Simulation summary

Crystal  Symmetry  Method  Remark  Alloy formation enthalpy from the P4̄2m parent compounds ZnAl₂Se₄ and ZnAl₂S₄ [meV atom⁻¹]
Al2 S1 Se3 Zn1  Cm, no. 8  PBEsol+D3  doubtful: it includes the strain energy of another functional's geometry  4.911